Computed values

* Pd3InSn3Bi (space group Pmm2), pressure: 4.5 GPa: PBEsol atomic volume 20.6 Å3/atom
* Pb2CdSnTe4 (space group R3m), at 1 GPa: PBEsol atomic volume 30.5 Å3/atom
* Fe2CoPd3Ni2 (space group R3m), at 1.5 GPa: PBEsol atomic volume 12.3 Å3/atom
* SnZn4Se5 (space group I4/mmm): r2SCAN atomic volume 20.5 Å3/atom
* CrMoB4 (space group P6/mmm): HSEsol (remark: doubtful) atomic volume 8.1 Å3/atom
* Ba2La2CuAgO8 (space group Amm2): r2SCAN atomic volume 14.8 Å3/atom
* Sc3Cd2In (space group P4/mmm), +1.2% isotropic strain within the (100) plane: PET-OMat-S (machine-learned potential) atomic volume 22.6 Å3/atom
* RuInO4 (space group P21/c), -1.5% isotropic strain within the (001) plane: PBEsol (remark: doubtful) atomic volume 11.4 Å3/atom
* LuCuO2 (space group R-3m), -0.8% uniaxial strain along [1-100]: PBEsol atomic volume 14.3 Å3/atom
* CrFeB2 (space group Cmcm): r2SCAN atomic volume 8.4 Å3/atom
* CSi5 (space group R32), +1% isotropic strain within the (0001) plane: GFN1-xTB (tight binding) atomic volume 17.8 Å3/atom
* NbIr2Al6 (space group Fmmm): MACE-MPA-0 (machine-learned potential) atomic volume 14.7 Å3/atom